DFT results

- 3C-silicon carbide (space group No. 216), Hᵢ–C_Si complex, 3C polytype, charge 0, spin 1/2, about C3v symmetry, nucleus: C with 4 Si at 1.88 to 1.89 Å, 4.37 Å from the atom with the most spin, mean of 3 alike: PBEsol on HSE06 geometries isotropic ¹³C hyperfine coupling constant 26.4 MHz, axial component b of the carbon-13 hyperfine tensor (A∥ = a + 2b) 0.88 MHz, net spin within the atom's Voronoi cell 0.013 electrons
- C (space group Fd-3m), N on C's site next to a vacancy of C, charge 0, spin 1/2, about Cs symmetry, nucleus: C with 3 C at 1.49 to 1.51 Å, 2.68 Å from the atom with the most spin: DD-PBE0 on HSE06 geometries (remark: may be spin-contaminated) isotropic ¹³C hyperfine coupling constant -158 MHz, axial component b of the carbon-13 hyperfine tensor (A∥ = a + 2b) -49.7 MHz, net spin within the atom's Voronoi cell -0.475 electrons